First-principles data

formula; symmetry; system; theory; remark; result
Ag1 Mg2 Ni1; P4/mmm, #123; Ag-site Au (Au_Ag), 1 in every 8 substituted; r2SCAN+SOC; -; density of states within about 0.4 eV of the Fermi level 0.404 states/eV per atom
H4CdCN2OCl2; P-1, #2; Cl-site Te (Te_Cl) (2-fold site), 1 in every 8 substituted; MACE-MPA-0 (machine-learned potential); doubtful: it includes the strain energy of another functional's geometry; substitution energy 2.4 eV
Cu1 K2 Nb1 Se4; Fddd, #70; (010) face, 13.4 Å slab; HSE06; -; ionization energy 5.2 eV
F5 K1 Na1 Nb1 O1; P4/nmm, #129; (100) face, 11.9 Å slab; PBEsol; -; computed band gap 4.3 eV
In1 Li1 Ni1 Zr1; F-43m, #216; neutral In vacancy (V_In), cell size N_atoms = 32; r2SCAN+rVV10; -; "net spin moment of the cell 1.074 μB; largest spin moment on one atom 0.119 μB"
C3 Ti3 V1; Cmcm, #63; (001) face, 6.5 Å slab; HSE06; -; density of states within about 0.2 eV of the Fermi level 0.305 states/eV per atom
Al4 As3 Ga2 Sb3; Pm, #6; neutral Al-on-As antisite (Al_As) (site 1 of 3), 24-atom supercell, referenced to the pure elements; HSE06; doubtful: it includes the strain energy of another functional's geometry; defect formation energy 2.7 eV
As1 F5 O1 Rb2; I4mm, #107; -; HSE06; -; bulk modulus 18 GPa
KICl2 (potassium dichloroiodate); P63/mmc, #194; -; PBEsol; -; elastic constant C44 -0.24 GPa
Hf1 S2 Se2 Zr1; P21/m, #11; atomically thin sheet, 1-layer-thick film; r2SCAN+D3(BJ); -; cleavage energy 0.3 J/m2
Hf1 O8 Sn3; Immm, #71; neutral O vacancy (V_O) (site 1 of 3), cell size N_atoms = 24; HISS; -; "computed widest gap near the Fermi level 1.660 eV; computed gap between filled and empty levels 1.660 eV"
Ni2 Sn1 Y2; P4/mbm, #127; (100) face, 3.6 Å slab; WC; doubtful: it includes the strain energy of another functional's geometry; surface energy 1.7 J/m2
N3 V1 Zr2; Immm, #71; -; MACE-MPA-0 (machine-learned potential); -; volume 11 Å³/atom
C15 Hf1 Nb17; Cm, #8; -; HSE12; -; density of states within about 0.4 eV of the Fermi level 0.256 states/eV per atom
Al1 Co2 Mg1; I4/mmm, #139; -; SevenNet-l3i5 (machine-learned potential); -; volume 12 Å³/atom
Br1 F1 O1 Sn2; Cmme, #67; (110) face, 7.7 Å slab; PBEsol; -; surface energy 0.3 J/m2